## (2×1) Si(001) with H termination everywhere else, band of the antisymmetric deformation of SnH3 bonded to Ge (2 modes per cell) at the reacting site after the step SnH4(g) → SnH3* + H* (at the two atoms of one dimer (bare Ge and bare Ge)), in-plane cell area of 2.4 nm²
r2SCAN+rVV10 results
remark: the product may have lower forms
intensity-weighted mean harmonic frequency: 716 cm-1
harmonic wavenumber with deuterium substituted for hydrogen: 508 cm-1

## low-cristobalite SiO$_{2}$(101) (single-silanol coverage: 4.9 nm⁻²), loss peak (mostly the O-H stretch of OH bonded to Si) in the infrared difference spectrum (after less before, reacting groups only, field normal to the surface, 20 cm-1 line width) of the step O-H* + Mo(NtBu)2(NMe2)2 → O-Mo(NtBu)2(NMe2)* + HNMe2, in-plane cell area of 1.6 nm²
r2SCAN+rVV10 results
remark: such values missed their lab check in r2SCAN+rVV10; the product may have lower forms
band position (harmonic approximation): 3767 cm-1